rev-vdW-DF2 predicts that solid Ga(C7H13N2)(Me)2 (C7H13N2 has SMILES CN=C(C)C=C(C)[N-]C) (molecular crystal, space group Pmmn, 2 formula units per primitive cell, hypothetical packing copied from the Al analogue) has a dens. of 1.377 g/cm3, a min(a, b, c) of 7.384 Å, an intermediate unit cell dimension of 7.984 Å, a greatest of the three unit-cell edge lengths of 9.201 Å and a lowest zone-centre optical phonon wavenumber of 10 cm^-1.
ωB97M-V//r2SCAN+rVV10 gives the reaction O-[C5H13O2Si]* + HfCp(NMe2)3 → O-Hf(C5H5)(NMe2)2* + [C5H13O2Si]NMe2 (HfCp(NMe2)3 = (cyclopentadienyl)tris(dimethylamido)hafnium) at a full inhibitor layer of trimethoxy(propyl)silane (bound by Si(nPr)(OMe)3 + H* → SiC5H13O2* + CH4O; 2.8 per nm²), less one molecule per cell, on a-SiO2 with a surface OH coverage of 4.1 per nm² (1.45 nm² of surface per supercell) (remark: not checked against measurements; one patch of a glass that a learned potential made; the slab has a lower form) a ΔE, separated reactants → adsorbed products of 0.35 eV.
LDA on r2SCAN+rVV10 geometries gives a Pca2_1 HfO2 (011) slab in vacuum (8 cation layers) (clean slab at -3% equibiaxial strain, polar axis along [001]) (remark: not checked against measurements; includes the effect of the field from its faces' net charge; it may have no barrier to the lower form; only metastable) a surface excess energy per unit area, averaged over both sides and referenced to the equally strained crystal of 2.404 J m⁻² and a formation energy from unstrained monoclinic (P21/c) bulk of 743.4 meV per cation.
DFT (r2SCAN) gives an interstitial N2 molecule in a-InGaZnO of composition In:Ga:Zn = 2:2:1 (at a void-edge site hosting molecular N2 at q = 0, neither N coordinated to a metal, EF = EC, N2 gas reference) (remark: a learned potential made the glass; not checked against measurements; without dispersion; one site in one model) a ΔEf (charge 0) of 0.13 eV.
B2GP-PLYP-D3(BJ)//ωB97X-D3(BJ) gives the gas-phase ion-pair formation e⁻ + GaMe(OEt) → GaMe⁺ + OEt⁻ + e⁻ (remark: not checked against measurements) a thermochemical onset at 0 K of 8.52 eV.
LDA on r2SCAN+rVV10 geometries predicts that Ta in place of Nb at the 180° domain wall on (11-20) in R3c LiNbO3 (the Y wall, charge 0, defect at (0, 0, 0) of the non-polar parent's rhombohedral cell, one defect per 82 Å² of wall) (remark: not checked against measurements) has a migration barrier for the domain-wall step through the defect, easier direction of 0.128 eV, an activation energy of the single wall step that crosses the defect, taken in the harder direction of 0.129 eV, an overall energy barrier for the domain wall to pass the defect, easier direction of 0.166 eV, an overall activation energy for the domain wall to cross the defect, harder direction of 0.167 eV and a barrier to domain-wall motion in the defect-free reference, same wall area of 0.141 eV.
DLPNO-CCSD(T)/CBS//B3LYP-D4 plus ωB97M-V/SMD solvation gives the aqueous scission of the silicon–oxygen bond in Si(OSiH3)2(OH)-OH (a molecular model for SiO2) by HF in the presence of H3O⁺ (3 more waters included explicitly, 1 mol dm⁻³ etchant with its components already associated, proceeds associatively) (remark: this method missed its lab check) a Δ‡G at 25 °C (greatest increase from the reactants or any preceding local minimum) of 73.8 kJ mol⁻¹ and a log10 of the per-bond transition state theory rate in s⁻¹ at 25 °C with 1 M preformed etchant complex of -0.1.
transition-state theory on rev-vdW-DF2//r2SCAN+rVV10 predicts that the reaction O-H* + Hf(NMe2)4 → O-Hf(NMe2)3* + HNMe2 (Hf(NMe2)4 = tetrakis(dimethylamido)hafnium) at a full inhibitor layer of acetylacetone (enol) (bound by Hacac + OH* → C5H7O2* + H2O; 2.0 per nm²) on a-TiO2 with a surface OH coverage of 4.1 per nm² (surface cell area 1.46 nm², p = 10 Pa) (remark: not checked against measurements; one patch of a glass that a learned potential made; with estimated vibrations) has a kB T² d ln k/dT for the reaction from the adsorbed state at 250 °C of 0.66 eV, a log10 of the first-order rate constant for reaction of the adsorbed species, in s⁻¹, at 250 °C of 6.7, a base-10 logarithm of the reverse rate coefficient in s⁻¹ at 250 °C of 0.4 and a log10 of the reaction probability at 250 °C of -9.8.
rev-vdW-DF2 with HSE06 band edges gives a Pb substitutional on Si (PbSi) in GeSi3 (P-4m2) (at the 2g position of the ordered alloy, a site surrounded by 2 Si and 2 Ge atoms at 2.38 Å on average, with chemical potentials set to their elemental values) (remark: not checked against measurements) a formation energy with the Fermi level at midgap of 1.41 eV and a q minimizing the formation energy E_f(q) at EF = Eg/2 above the VBM of 0.00 e.
DD-PBE0 on HSE06 geometries predicts that interstitial H in 4H-SiC (P63mc) (4H polytype, charge 0, spin 1/2, about C3v symmetry, nucleus: Si with 4 C at 1.88 to 1.90 Å, 3.65 Å from the atom with the most spin, mean of 3 alike) (remark: this charge is never the stable one; the isotropic part lacks core polarization) has a ²⁹Si isotropic hyperfine coupling constant of -9.35 MHz and a b(²⁹Si) (A∥ = a + 2b) of -0.69 MHz.
DFT (r2SCAN) predicts that an O atom (bonded to 1 In and 4 Zn; to 2 In and 3 Zn without the defect; 2.77 Å from the defect) at interstitial H (charge -1; as H on metal; nearest metals In at 1.9 Å, In at 1.9 Å, In at 3.1 Å, Zn at 3.1 Å and Zn at 3.2 Å) in amorphous oxide of In and Zn in the atomic ratio 1:2 (remark: not checked against measurements; a learned potential made the glass; usually not the lowest form at this charge; without the cell's charged background, about 0.2 eV higher per unit of positive charge; with the core hole its sign may differ) has an O 1s binding energy shift in the initial-state approximation, relative to the O mean in the pristine film of 0.25 eV and an initial-state O 1s core-level shift (CLS) from the same atom's binding energy in the pristine structure of -0.39 eV.
rev-vdW-DF2 gives W(110) with adsorbed COH a q_ads (Bader) of -0.89 e, a ΔΦ_ads at an area of 1.14 nm² per adsorbate of -0.11 eV and a highest harmonic wavenumber of the adsorbate of 3551 cm^-1.
r2SCAN+rVV10 predicts that the etch step *Ga + *NH2 + HF(g) → *Ga-F + NH3(g) (HF turning NH2 into NH3) on GaN(10-10), with one NH2 on each top Ga and one H on each top N (0.99 nm² cell) (remark: the saddle covers only a later part of the step) has a dipole change Δμ per cell along the outward surface normal (TS minus starting surface) of 0.04 e Å.
r2SCAN+rVV10//rev-vdW-DF2 predicts that the reaction Mo((CH3)3CN)N* → Mo((CH3)3CN)* + N* on Mo/N-terminated β-Mo2N(001) (remark: the same calculation in rev-vdW-DF2 missed its lab check; the program warned about an electronic state) has an intrinsic activation energy of the surface step, from the adsorbed reactant of 1.13 eV.
rev-vdW-DF2 gives an adlayer of CO on Rh(211) (1.07 nm² cell) an integral adsorption energy per adsorbate at 0.9 nm⁻² (negative if bound) of -2.17 eV, an integral adsorption energy per adsorbate at 5.6 nm⁻² (negative if bound) of -2.13 eV, an integral adsorption energy per adsorbate at 7.5 nm⁻² (negative if bound) of -2.08 eV, an integral adsorption energy per adsorbate at 9.4 nm⁻² (negative if bound) of -2.02 eV, an integral adsorption energy per adsorbate at 11.2 nm⁻² (negative if bound) of -1.93 eV and an integral adsorption energy per adsorbate at 13.1 nm⁻² (negative if bound) of -1.76 eV.
r2SCAN+rVV10 gives centrosymmetric orthorhombic (Pbcn) HfO2 with C dopants on 3.12% of the metal sites (fully relaxed, single Hf31CO64 SQS) a Q_Bader(C), mean of 2.36 e, a Q_Bader(Hf), mean of 2.73 e and a Q_Bader(O), mean of -1.36 e.
LAK on r2SCAN geometries predicts that heavily cadmium-doped InAs (F-43m, 1.1×10²¹ dopant atoms/cm³ on 6.25% of the indium sites) (periodically repeated neutral impurity, at the pure host's r2SCAN+rVV10 lattice constants, SOC not included) (remark: the same calculation in HSE06 missed its lab check) has an energy upshift ΔE of the fundamental absorption edge of 0.511 eV, a hole optical effective mass of 0.520 m₀ and a bare free-carrier plasmon energy of 1.72 eV.
r2SCAN+rVV10 on rescaled rev-vdW-DF2 geometries gives one oxygen atom incorporated on the platinum sublattice of PtSi at 4.0 Å below the silicon-terminated (011) face (unit cell with b < a < c, O leaves the site during geometry optimization) (remark: the same calculation in rev-vdW-DF2 missed its lab check on pure metals) a substitution energy ΔE_sub (O reservoir: H2O gas minus H2, Pt reservoir: solid Pt) of 1.18 eV.
r2SCAN+rVV10 predicts that a Pca2_1 ZrO2 (101) slab in vacuum (8 cation layers) (1×2 slab, polar c axis, OH⁻ and H⁺ adsorbed on the positive and negative faces respectively, 3 of each per 74 Å² cell) (remark: not checked against measurements) has an effective coordination number (ECoN) of cation layer 7 from the positive polar face of 6.4 and an effective coordination number (ECoN) of cation layer 8 from the positive polar face of 5.1.
HSE06 on r2SCAN geometries predicts that an O atom (bonded to 3 Ga; 2.73 Å from the defect) at an O vacancy holding one H (charge +1; as H on metal; the missing O was bonded to 1 In and 2 Ga; nearest metals Ga at 1.7 Å, Ga at 1.9 Å, In at 2.2 Å, Ga at 3.4 Å and In at 3.4 Å) in amorphous phase of In-Ga-Zn-O with 1:4:1 cation stoichiometry (remark: such values missed their lab check; a learned potential made the glass) has a C_Q (e²qQ/h) of ¹⁷O of 6.21 MHz.
r2SCAN+rVV10 predicts that tetragonal (P42/nmc) Hf0.5Zr0.5O2 with uncompensated O vacancies on 1.56% of the O sites (in-plane lattice fixed to the polar phase's (111) plane at 0% biaxial strain, most stable orientation of this phase, one Hf16Zr16O63 special quasirandom structure) has an ECN of Hf of 6.6, a mean bond distance of Hf to its bonded neighbours of 2.139 Å, an ECN of Zr of 6.5, a mean bond distance of Zr to its bonded neighbours of 2.153 Å, an ECN of O of 3.3 and a mean bond distance of O to its bonded neighbours of 2.145 Å.
DFT (r2SCAN) gives a free-standing (0001) slab, 1.11 nm thick, of MoP (P-6m2) (7 atomic planes, Mo termination on each side, ordered H adsorption on the top surface at 5.5 atoms nm⁻²) (remark: this method missed its lab check on elements' work functions) a WF (avg. of top and bottom faces) of 4.13 eV.
rev-vdW-DF2 predicts that an ordered monolayer of the alcohol C4H10O (R-OH → RO* + H*, R = butyl, H* on a surface anion) on pristine α-Al2O3(0001) (remark: this kind of calculation missed its lab check; at one density or more, protons moved, so the layer isn't quite the equation's product; at one density or more, a surface atom has sunk, which raises the work function, and another form may be as low) has a packing density with the lowest energy per molecule among 2.56, 3.41 and 5.11 of 2.56 molecules/nm².
optB88-vdW//rev-vdW-DF2 predicts that the reaction MoO2Br2* + SiCl3* → MoO2Br* + SiBrCl3* on Si-terminated hexagonal MoSi2(10-11) (remark: the same calculation in rev-vdW-DF2 missed its lab check; the surface itself rearranges; a lower path, on which other bonds change too, may exist; further bonds break past the saddle) has an activation energy Ea (reference: reactants adsorbed separately) of 0.94 eV.